HSE06 hybrid DFT run on hexagonal hafnium diboride finished: D(E) averaged from about 0.4 eV below to about 0.4 eV above E_F = 0.084 states/eV per atom
DFT-LDA run on IrRh2Si2 (space group C2/m) finished: D(E) averaged from about 0.4 eV below to about 0.4 eV above E_F = 0.250 states/eV per atom